Calculated properties

At the DFT-r2SCAN level, ordered Mg2Ge0.5Si0.5 in P4/mmm, no. 123 (300 K) shows a κL of 7.8 W m-1 K-1, an isotopically pure lattice thermal conductivity of 8.3 W m-1 K-1, a lattice thermal conductivity κL for 100 nm grains of 5.4 W m-1 K-1, a phonon thermal diffusivity of 4.4 mm²/s, a CV/V of 1.77 MJ/(m³ K) and a heat-capacity-weighted anharmonic phonon linewidth as a percentage of frequency of 1.2.